At the r2SCAN level, NbW3C4 (Amm2) shows an intrinsic resistivity at 300 K of 17.0 uOhm cm.
According to r2SCAN, RuHf2Zr (P4mm) (on the lattice of ZrTa2Ru) has an intrinsic resistivity at 300 K of 31.1 uOhm cm.
At the r2SCAN level, AlCuAg (Ama2) shows an intrinsic resistivity at 300 K of 6.2 uOhm cm.
At the PBEsol level, Hf4SiC2S (P-6m2) shows an intrinsic resistivity at 300 K of 39.6 uOhm cm.